PBEsol gives LaS in No. 225 (lattice fixed to that of LaSe) an incompressibility of 53 GPa. In experiments on unstrained LaS (Fm-3m), the bulk modulus is 89 GPa. r2SCAN gives Pb4Se3S in No. 221 an incompressibility of 53 GPa. EAM (force field) gives TiAl5 in P-3m1 an incompressibility of 76 GPa. PET-OMat-S (machine-learned potential) predicts that ScAlP2 in No. 156 has an incompressibility of 67 GPa.